Computed values

[GGA-PBEsol] TiP-type ZrAs [P63/mmc]: formation energy from the elements = -1.22 eV atom⁻¹
[SevenNet-l3i5 (machine-learned potential)] Pb2SnTiO6 [I4/m]: formation energy from the elements = -1.83 eV atom⁻¹
[GGA-PBEsol] PdPtCu6 [Fm-3m]: formation energy from the elements = -0.11 eV atom⁻¹
[PET-OMat-S (machine-learned potential)] Ta2WS6 [Cm] (remark: doubtful: it includes the strain energy of another functional's geometry): formation energy from the elements = -0.95 eV atom⁻¹
[DFT-LDA] ZrTiSi2 [P2_1/m]: formation energy from the elements = -0.91 eV atom⁻¹
[vdW-DF-cx] TaNbAsP [Imm2] (remark: doubtful: it includes the strain energy of another functional's geometry): formation energy from the elements = -0.83 eV atom⁻¹
[PET-MAD-S 1.6 (machine-learned potential)] HfTaNbC3 [Imm2]: formation energy from the elements = -0.87 eV atom⁻¹
[vdW-DF-C09] YAl3PN3 [Cm]: formation energy from the elements = -1.39 eV atom⁻¹